Calculated properties

According to PET-OMAD-S (machine-learned potential), Sc4RhGa3 in P4/mmm has a bulk elastic modulus of 92 GPa.

At the GAM level, a neutral Hg-on-S antisite (next to 3 Cd and 1 Hg) in Cd7HgS2Se6 in P3m1 (32-atom cell) shows a cell spin magnetic moment of 0.099 μB and a maximum spin magnetic moment on a single atom of 0.011 μB.

At the r2SCAN+SOC level, the Mg_Ga defect (next to 4 As) in GaAlAsSb in R3m (substituted fraction x = 1/8) shows a substitution energy of -0.23 eV.

According to hybrid DFT (HSE06), La5Pb3Sb in P63/mcm has a D(E) averaged from about 0.4 eV below to about 0.4 eV above EF of 0.497 states/eV per atom.

At the DFT (PBEsol) level, NaGeBiTe3 in P3m1 shows a bulk elastic modulus of 35 GPa.

According to PBEsol+DMFT, the S_O defect in rutile VO2 (substituted fraction x = 1/16) has a long-time d-shell moment in the paramagnet (maximum over sites) of 1.420 μB and a largest instantaneous d-shell magnetic moment of 1.918 μB.

At the DFT-LDA level, the (11-20) surface of Ba2H3I in P-3m1 (6.7 Å film) shows a valence band maximum below the vacuum level of 3.78 eV.

At the hybrid DFT (HSE06) level, the Te_P defect (site 2 of 4) in Ga3Al4P4As3 in R3m (substituted fraction x = 1/12) shows a calculated max. energy gap near EF of 1.748 eV and a calculated energy gap between occupied and unoccupied states of 0.000 eV.